Compound  Space group  System  Functional  Remark  Formation energy [eV]
ordered Sn0.25Si0.75  P3m1, No. 156  neutral missing Si atom (next to 1 Si and 3 Sn), Si-rich limit, 36-atom supercell  MACE-MPA-0 (machine-learned potential)  -  0.8
SnZnAg6  Pmm2, No. 25  neutral Sn on the Zn site, relative to the pure elements, supercell of 32 atoms  SCAN  doubtful: it includes the strain energy of another functional's geometry  0.0